LAK on r2SCAN geometries gives an O atom (bonded to 1 In, 1 Ga and 1 Zn; 3.58 Å from the defect) at an O vacancy (charge 0; the missing O was bonded to 1 Ga and 2 Zn; nearest metals Ga at 1.4 Å, Zn at 1.6 Å, Zn at 2.4 Å, Zn at 3.2 Å and In at 3.5 Å) in amorphous InGaZnO4 of low density (5.24 g/cm³) (remark: such values missed their lab check; a learned potential made the glass) an electric quadrupole coupling constant C_Q of the O-17 nucleus of 4.81 MHz.
r2SCAN+rVV10 on rescaled rev-vdW-DF2 geometries gives the CoSi(100) slab with one Sn atom substituted at the Si site 3.0 Å below its Co/Si-terminated surface (remark: the same calculation in rev-vdW-DF2 missed its lab check on pure metals; the slab may have a lower magnetic state; the clean slab may be magnetic) a substitutional defect formation energy with chemical potentials from solid α-Sn and solid Si of 2.56 eV.
r2SCAN on r2SCAN+rVV10 geometries predicts that the reaction Si-N + HF → Si-F + H-N of one molecule with one Si-N bond in amorphous phase of Si2N2O (at one 1.75 Å bond picked as typical, with the attacked Si bonded to 4 N, and the leaving N to 3 Si at angles of 109° and 121° to the bond) (remark: barely checked against measurements; a learned potential made the glass; probably about 0.2 eV too low, to judge by coupled cluster on molecules; the attacked bond doesn't fully break) has an energy of the transition state with respect to the separated reactants (free molecule and glass) of 1.68 eV and an energy barrier relative to the most stable pre-reaction complex at the bond of 1.92 eV.
RPA@PBEsol//r2SCAN+rVV10 predicts that adsorbed SiH4 on the Si0.5Ge0.5(100)-2×1 surface with singly Cl-terminated dimers (one Cl per dimer atom) (coverage 0.82 per nm², intact) (remark: not checked against measurements; one random arrangement of the alloy) has an adsorption energy, negative when adsorption is favourable of -0.11 eV.
r2SCAN+rVV10 predicts that polar orthorhombic (Pca21) HfO2 with Cr on 18.8% of the cation sites and compensating vacancies on 4.69% of the O sites (stress-free, one quasi-random Hf26Cr6O61 cell, single domain, axis 1 the long one and 3 along the polarization as counted from fluorite) (remark: not checked against measurements; uncertain, as one strain is very soft) has a 33 component of the piezoelectric strain tensor d of -4.4 pm/V, a 31 component of the piezoelectric strain tensor d of -0.1 pm/V, a 32 component of the piezoelectric strain tensor d of -2.4 pm/V, a 15 component of the piezoelectric strain tensor d of -10.0 pm/V and a 24 component of the piezoelectric strain tensor d of 4.0 pm/V.
PBE0-D3(BJ)//ωB97X-D3(BJ) predicts that the gas-phase dissociative ionization e⁻ + HfCl3(OiPr) → HfCl3 + OiPr⁺ (rearranged) + 2 e⁻ (remark: not checked against measurements) has a thermochemical onset at 0 K of 10.95 eV.
HSE06-D3(BJ)//r2SCAN+rVV10 gives the reaction C6H5S* + H2 → PhSH + H* at a full inhibitor layer of benzenethiol (bound by PhSH + OH* → C6H5S* + H2O; 2.7 per nm²) on amorphous Al2O3 surface bearing 7.2 OH groups per nm² (1.11 nm² cell) (remark: r2SCAN+rVV10 missed its lab check on layers' densities and losses; a higher saddle may lie on the way; includes a surface proton's move; one patch of a glass that a learned potential made; other bonds change too; the reference surface relaxed to a lower form; the slab has a lower form) a ΔE‡ (from the adsorbed state) of 1.24 eV.
PBEsol ΔSCF on r2SCAN+rVV10 geometries predicts that a C atom (in C2H6Al; bonded to 3 H and Al) of reacted AlMe3 (split into C2H6Al (on Hf and O) and CH3 (on Hf)) on bare monoclinic HfO2(001) (coverage 0.95 per nm²) (remark: not checked against measurements; the surface is metastable, as it has a lower form; other products may be lower) has a C 1s core-level shift with respect to C bound to 3 H and Al in gaseous TMA of -0.49 eV.